DFT results

tetragonal TiTaRu₂Al₄ (P4mm, #99)
functional: r2SCAN
calculated band gap: 0.00 eV

hexagonal Fe₆BGe₂ (P6̄2m, #189)
functional: LDA
calculated band gap: 0.00 eV

VWAl (P3m1)
functional: MS-PBEl
average volume per atom: 14.7 Å³ per atom

trigonal CaW₂O₆ (P3̄1m, #162)
functional: vdW-DF2
remark: doubtful: it relaxed to a cell whose proportions differ from the given one's by over 8%
R(589 nm): 11.43 %
index of refraction at 589 nm: 2.021
extinction coefficient k at 589 nm: 0.003
index of refraction at 193 nm: 1.695
extinction coefficient k at 193 nm: 0.499